Formula  System  Theory  Remark  Etch product desorption energy [eV]
α-AlF$_{3}$(01$\bar{1}$2) (CN = 5 site)  reaction AlH2* + F* → Al vacancy + AlH2F(g) at a top Al atom (originally bonded to 5 F), 1.92 nm² cell  rev-vdW-DF2//r2SCAN+rVV10  not checked against measurements  3.76
NiCl$_{2}$(10$\bar{1}$4) with a single NiCl$_{2}$ unit added  reaction Ni(PMe3)* + 2 Cl* → NiCl2(PMe3)(g) at the added Ni atom (originally bonded to 4 Cl), 1.44 nm² cell  RPBE//r2SCAN+rVV10  not checked against measurements; a structure isn't fully relaxed; another spin state is close in energy  0.13
fluorinated m-HfO$_{2}$($\bar{1}$11), F areal density 18.3 × 10¹⁴ cm⁻²  reaction Hf(Me2amd)3* + F* → Hf vacancy + HfF(Me2amd)3(g) (Me2amd = N,N'-dimethylacetamidinate) at a top Hf atom (originally bonded to already come out onto the surface, 6.3 Å from its site, and has 6 F), in a rebuilt form of the surface, 1.31 nm² cell  r2SCAN+rVV10  not checked against measurements; the surface has many rebuilt forms, and lower ones may exist; the surface is metastable, as it has a lower form  4.35
amorphous Al2O3 with 7.2 F per nm²  reaction AlI2* + F* → Al vacancy + AlFI2(g) at a top Al atom (originally bonded to 2 O and 2 F), 1.11 nm² cell  HSE06-D3(BJ)//r2SCAN+rVV10  not checked against measurements; a state may be metastable; one patch of a glass that a learned potential made; the surface is metastable, as it has a lower form  3.27
($\bar{1}$11) surface of β-ZrF$_{4}$  reaction ZrCl3* + F* → Zr vacancy + ZrFCl3(g) at a top Zr atom (originally bonded to 6 F), 1.80 nm² cell  ωB97M-V//r2SCAN+rVV10  not checked against measurements; a state may be metastable  2.10
bare wz-ZnO(10$\bar{1}$0)  reaction ZnCl2(py)2* + 2 H* (on O) → Zn vacancy holding 2 H + ZnCl2(py)2(g) (py = pyridine) at a top Zn atom (originally bonded to 3 O), 1.34 nm² cell  RPBE//r2SCAN+rVV10  not checked against measurements; a state may be metastable  0.74
Mo(110) with an adatom  reaction Mo(CO)* → Mo(CO)(g) at the added Mo atom (originally bonded to 4 Mo), 1.75 nm² cell  rev-vdW-DF2//r2SCAN+rVV10  not checked against measurements  6.94
HfF$_{4}$(100) with a single HfF$_{4}$ unit added  reaction Hf(py)* + 4 F* → HfF4(py)(g) (py = pyridine) at the added Hf atom (originally bonded to 6 F), 1.52 nm² cell  HSE06-D3(BJ)//r2SCAN+rVV10  not checked against measurements  2.27